Calculated properties

Formula  Space group  Case  Theory  Remark  Result
MnFeAs  P4/nmm, tetragonal  [110] axis strained uniaxially by -1.5%  PET-OMat-S (machine-learned potential)  -  strain energy 1.440 meV/atom; σ (uniaxial, tension positive) -2.324 GPa
cubic perovskite barium stannate  -  biaxial ε∥ = -1.2%, (110) plane  rigid-ion Morse (force field)  -  lowest optical-branch frequency at the BZ center (negative for an imaginary mode) 139.5 cm⁻¹
indium monotelluride (InTe)  -  2D sheet, cell parameters taken from InSe  GLLB-SC  -  theoretical lowest direct bandgap 2.663 eV
PbSi₅Ge₆  C2, monoclinic  -  PBEsol  without LO-TO splitting  ω_max(Γ) 401 cm⁻¹
SnGe₃Te₄  C2/m, monoclinic  [001] axis strained uniaxially by -0.8%  PBEsol  -  d_max from Ge to its first coordination shell 2.988 Å; mean ε_trans 0.217 %
Zn₄GeSiO₈  I4̄, tetragonal  -  PBE  -  theoretical lowest direct bandgap 2.357 eV
CaVSi2  Pnma  -  PBE  -  unit-cell edge length a 7.683 Å; unit cell dimension b 3.717 Å; length of lattice vector c 10.26 Å
Ba₃NdCoO₆  R3̄c, rhombohedral  -  PBE+U  -  unit-cell edge length a 10.34 Å; length of lattice vector c 11.69 Å